1. BaNi2HfO6 (R-3c): PBE+U a-axis length 5.233 Å, unit-cell parameter c 37.87 Å
2. C18H8B2N4O4 (P-1): optB86b-vdW (remark: doubtful) mh* (harmonic average over directions) 1.128 m0